Simulation summary

Crystal	Space group	Case	Theory	Remark	Result
trigonal ordered SnS0.25Se1.75	No. 156	-	r²SCAN+rVV10	-	density of states within about 0.4 eV of the Fermi energy 0.344 states/eV per atom
monoclinic Sr3Nb2S7	No. 12	at p = 1 GPa	r²SCAN+rVV10	doubtful	density of states within about 0.4 eV of the Fermi energy 0.260 states/eV per atom
ThCr2Si2-type BaCo2As2	I4/mmm	spins alternating (110) planes	DFT-LDA	-	density of states within about 0.4 eV of the Fermi energy 0.867 states/eV per atom; largest atomic spin magnetic moment 0.282 Bohr magnetons
trigonal NbMo7N8	No. 156	[0001] axis strained uniaxially by -1%	DFT-LDA	-	density of states within about 0.4 eV of the Fermi energy 0.438 states/eV per atom
hexagonal Ta5P6	No. 193	-	DFT-LDA	-	density of states within about 0.4 eV of the Fermi energy 0.424 states/eV per atom
CdCuAl4O8	F-43m	-1% biaxial strain in the (001) plane	DFT (PBE)	doubtful	density of states within about 0.4 eV of the Fermi energy 0.242 states/eV per atom; spin polarization P close to the Fermi level -76.69 %
Hf4Se5Te3	Cm	Cm order with 54% unlike pairs	optB88-vdW	-	density of states within about 0.4 eV of the Fermi energy 0.171 states/eV per atom
orthorhombic Ti2NbVO8	No. 35	at p = 6 GPa	RPBE	-	density of states within about 0.4 eV of the Fermi energy 0.376 states/eV per atom; spin polarization P close to the Fermi level 77.91 %; largest atomic spin magnetic moment 1.448 Bohr magnetons
orthorhombic CoSi2	No. 64	-	AM05	-	density of states within about 0.4 eV of the Fermi energy 0.292 states/eV per atom
rhombohedral Fe5NiO8	No. 166	(0001) biaxial strain, ε = -0.5%	DFT (PBE)	not the ground state; doubtful	density of states within about 0.4 eV of the Fermi energy 1.317 states/eV per atom; largest atomic spin magnetic moment 3.395 Bohr magnetons; E_strain 28.61 meV per atom
monoclinic MoSeTe	No. 6	-	DFT-LDA	-	density of states within about 0.4 eV of the Fermi energy 0.376 states/eV per atom
rhombohedral MgZr4O8	No. 166	-	DFT (PBEsol)	-	density of states within about 0.4 eV of the Fermi energy 0.274 states/eV per atom